Simulation summary

The recoil ejection of SiF3 from the surface of α-cristobalite SiO2(101) with 4.9 F per nm², then modified (O replaced by 2 F: 3.7 per nm²) (SiF3 launched as a whole along the outward normal, its Si having 1 bond to surface O and lying 1.02 Å below the outermost atom, 1.63 nm² surface cell, T = 0 K) was studied in r2SCAN molecular dynamics (remark: not checked against measurements; the threshold for a recoil of one of its atoms alone could be quite different), where its threshold kick energy for the Si to escape as SiF3O equals 10.6 eV.
Within r2SCAN molecular dynamics, the recoil ejection of GaCl3 from the surface of (110)-oriented GaAs with 8.9 × 10¹⁴ chlorine atoms/cm² added to its bare surface (GaCl3 launched as a whole along the outward normal, its Ga having 1 bond to surface Cl and lying 1.78 Å below the outermost atom, 1.35 nm² surface cell, T = 0 K) (remark: not checked against measurements; may be off, as the trajectory didn't conserve energy well; may be lower, as a weaker kick's trajectory was cut short; the threshold for a recoil of one of its atoms alone could be quite different) is found to have an Eth for recoil ejection of 0.665 eV and a threshold recoil energy / frozen-atom removal energy of 0.73.
The recoil ejection of AlF from the surface of initially bare α-Al2O3(0001), then modified (O replaced by 2 F: 7.3 per nm²) (kick along the outward normal to the group AlF as a whole, which has 1 Al-O and 2 Al-F bonds to the surface and whose Al lies 0.88 Å below the highest atom, 1.37 nm² cell at 0 K) was studied in r2SCAN molecular dynamics (remark: not checked against measurements; the threshold for a recoil of one of its atoms alone could be quite different), where its threshold kick energy for the Al to escape as AlF3 equals 8.30 eV.
The recoil ejection of F from the surface of clean MgO(100) after replacing O with 2 F at 0.7 nm⁻² (1.41 nm² slab at 0 K, outermost F launched along the outward normal, 2 bonds to substrate Mg) was studied in r2SCAN molecular dynamics (remark: not checked against measurements; it probably comes clear as an ion, and the cost of making it neutral is counted), where its Eth for recoil ejection equals 7.11 eV and its threshold recoil energy / frozen-atom removal energy equals 1.03.